Simulation summary

glassy Ge–Si–Te (16 at.% Ge, 44 at.% Si and 40 at.% Te); r2SCAN with HSE06's shift (remark: a learned potential made the glass); refractive index (1550 nm) 3.925